{"formula": "amorphous In-Ga-O with In:Ga = 1:2", "case": "O atom (bonded to 3 Ga at 1.83 to 1.87 Å), defect-free, melt-quenched sample 7", "xc": "r2SCAN with semicore states", "remark": "such values missed their lab check; a learned potential made the glass", "¹⁷O C_Q [MHz]": 5.51}